DFT results

| Crystal | Space group | Functional | Result |
|---|---|---|---|
| Fr3TiF6 | Immm | r2SCAN+U | site moments (Ti) 0.72 μB |
| Mg6NiCu5 | Immm | r2SCAN | states at the Fermi level 0.33 per eV per atom |